Computed values

With r2SCAN meta-GGA, we obtain for ordered NbW$_{1.5}$Mo$_{0.5}$ (Imma) a lightness (L*) of 80, a CIE 1976 a* coordinate of 3, a colour coordinate b* of 1 and a CIELAB chroma of 3.
Calculations on TaPd2Pt (I-4m2) with r2SCAN meta-GGA yield a lightness (L*) of 77, a CIE 1976 a* coordinate of 1, a colour coordinate b* of -2 and a CIELAB chroma of 3.